Computed values

DFT (r2SCAN) run on α-quartz silicon dioxide, complex formed by a Si monovacancy and substitutional F on the O site, charge state -1 (remark: such values missed their lab check) finished: O 1s initial-state CLS (binding-energy scale, perfect-crystal reference) of one atom at a distance of 3.6 Å from the defect centre = -0.85 eV, oxygen 1s initial-state core-level shift (CLS) in binding energy with respect to the pristine crystal, for the one atom with the lower value among 2 inequivalent types 3.9 Å from the center of the defect = -1.98 eV, initial-state O 1s core-level binding energy shift relative to the pristine crystal for an atom 3.9 Å from the defect center (higher value of 2 inequivalent site types at that distance) = -1.38 eV, O 1s initial-state CLS (binding-energy scale, perfect-crystal reference) of one atom at a distance of 4.0 Å from the defect centre = -1.74 eV, O 1s initial-state CLS (binding-energy scale, perfect-crystal reference) of one atom at a distance of 4.2 Å from the defect centre = -0.52 eV, O 1s initial-state CLS (binding-energy scale, perfect-crystal reference) of one atom at a distance of 5.3 Å from the defect centre = -1.85 eV
DFT (r2SCAN) run on monoclinic hafnium dioxide [No. 14], complex formed by H at an interstitial site and substitutional F on the O site, 0 charge state, on the oxygen site with 3 hafnium neighbors between 2.04 and 2.14 Å (remark: such values missed their lab check) finished: O 1s initial-state CLS (binding-energy scale, perfect-crystal reference) of one atom at a distance of 3.2 Å from the defect centre = -0.07 eV, O 1s initial-state CLS (binding-energy scale, perfect-crystal reference) of one atom at a distance of 3.4 Å from the defect centre = 0.00 eV, O 1s initial-state CLS (binding-energy scale, perfect-crystal reference) of one atom at a distance of 3.6 Å from the defect centre = 0.02 eV, O 1s initial-state CLS (binding-energy scale, perfect-crystal reference) of one atom at a distance of 4.1 Å from the defect centre = 0.17 eV, O 1s initial-state CLS (binding-energy scale, perfect-crystal reference) of one atom at a distance of 4.4 Å from the defect centre = 0.25 eV, O 1s initial-state CLS (binding-energy scale, perfect-crystal reference) of one atom at a distance of 4.5 Å from the defect centre = 0.20 eV